DFT results

Compound; Symmetry; System; Theory; Remark; Shortest La–Se bond length, q = +1 [Å]; off-centre displacement of the La atom at charge +1 [Å]
ordered Mg₀.₅Zn₀.₅Se; P4̄m2; La substituting for Zn, alloy with ordered site occupancies; DFT-HSE06; this charge state isn't settled; 2.81; 0.02